Simulation summary

Within r2SCAN, ordered Sr₀.₅Ca₀.₅F₂ in R-3m, no. 166 (T/K = 300) is found to have a frequency below which heat is carried in 100 nm grains (50%) of 99 cm-1 and a frequency below which heat is carried in 100 nm grains (90%) of 261 cm-1.
Within r2SCAN, ordered MgSiAs₁.₅P₀.₅ in C2, no. 5 (T/K = 600) is found to have a frequency below which heat is carried in 100 nm grains (50%) of 69 cm-1 and a frequency below which heat is carried in 100 nm grains (90%) of 143 cm-1.
Within r2SCAN+U, ZnNiScO₄ in C2/c, no. 15 (T/K = 300) is found to have a frequency below which heat is carried in 100 nm grains (50%) of 92 cm-1 and a frequency below which heat is carried in 100 nm grains (90%) of 244 cm-1.
Within r2SCAN+U, HfVSi₂O₇ in C2, no. 5 (T/K = 300) is found to have a frequency below which heat is carried in 100 nm grains (50%) of 80 cm-1 and a frequency below which heat is carried in 100 nm grains (90%) of 284 cm-1.
IrSbP in P2₁/c, no. 14 (T/K = 300) was studied in r2SCAN, where its frequency below which heat is carried in 100 nm grains (50%) equals 94 cm-1 and its frequency below which heat is carried in 100 nm grains (90%) equals 150 cm-1.
YAsS₄ in P-1, no. 2 (T/K = 300) was studied in r2SCAN+rVV10, where its frequency below which heat is carried in 100 nm grains (50%) equals 42 cm-1 and its frequency below which heat is carried in 100 nm grains (90%) equals 132 cm-1.
AlMoO3 in P21/m (at 300 K) was studied in r2SCAN+U, where its frequency below which heat is carried in 100 nm grains (50%) equals 122 cm-1 and its frequency below which heat is carried in 100 nm grains (90%) equals 290 cm-1.
Within r2SCAN+U, CaMnSi₂O₆ in C2/c, no. 15 (T/K = 300) is found to have a frequency below which heat is carried in 100 nm grains (50%) of 117 cm-1 and a frequency below which heat is carried in 100 nm grains (90%) of 392 cm-1.
cubic double perovskite Ba₂ZnWO₆ (T/K = 600) was studied in r2SCAN, where its frequency below which heat is carried in 100 nm grains (50%) equals 87 cm-1 and its frequency below which heat is carried in 100 nm grains (90%) equals 402 cm-1.
Within r2SCAN, Er₃Au₃Sb₄ in I-43d, no. 220 (T/K = 600) is found to have a frequency below which heat is carried in 100 nm grains (50%) of 28 cm-1 and a frequency below which heat is carried in 100 nm grains (90%) of 77 cm-1.
SrMgCr(PO₄)₂ in P-1, no. 2 (T/K = 300) was studied in r2SCAN+U, where its frequency below which heat is carried in 100 nm grains (50%) equals 68 cm-1 and its frequency below which heat is carried in 100 nm grains (90%) equals 273 cm-1.
Mg2InMoO6 in P1 (at 300 K) was studied in r2SCAN+U, where its frequency below which heat is carried in 100 nm grains (50%) equals 85 cm-1 and its frequency below which heat is carried in 100 nm grains (90%) equals 234 cm-1.
RbLaSe₂ in R-3m, no. 166 (T/K = 300) was studied in r2SCAN+rVV10, where its frequency below which heat is carried in 100 nm grains (50%) equals 59 cm-1 and its frequency below which heat is carried in 100 nm grains (90%) equals 134 cm-1.
BiCoSbO₆ in P4₂nm, no. 102 (T/K = 600) was studied in r2SCAN+U, where its frequency below which heat is carried in 100 nm grains (50%) equals 80 cm-1 and its frequency below which heat is carried in 100 nm grains (90%) equals 197 cm-1.
Within r2SCAN, Ba₂(BO₃)Br in P-3m1, no. 164 (T/K = 300) is found to have a frequency below which heat is carried in 100 nm grains (50%) of 49 cm-1 and a frequency below which heat is carried in 100 nm grains (90%) of 135 cm-1.
Within r2SCAN, kappa-Al₂O₃ (T/K = 600) is found to have a frequency below which heat is carried in 100 nm grains (50%) of 123 cm-1 and a frequency below which heat is carried in 100 nm grains (90%) of 426 cm-1.